Within SevenNet-0 (machine-learned potential), the (11-20) surface of YAuGe in P63mc (8.9 Å film) is found to have an E_surf of 0.95 J/m2.
A (110)-oriented surface of C11b TaNi2 (thickness t = 6.7 Å) was studied in EAM (force field), where its E_surf equals 1.92 J/m2.
BaSr3S6 in Imm2 was studied in r²SCAN (remark: doubtful), where its me* equals 0.63 m₀.
Within PET-OMAD-S (machine-learned potential), the (010) surface of WP2 in Cmc21 (11.1 Å film) is found to have an E_surf of 1.43 J/m2.